{"formula": "PbGa", "sg": "R-3m", "xc": "SCAN", "remark": "doubtful", "energy per atom referenced to the I-4m2 structure [meV/atom]": 3.40}